Cu2GeS2Se (Imm2), (010) surface, 11.2 Å film
functional: HISS
IP: 5.55 eV

CsAsH(010) surface (C2/m, no. 12), 8.5 Å film
functional: HSEsol
IP: 2.88 eV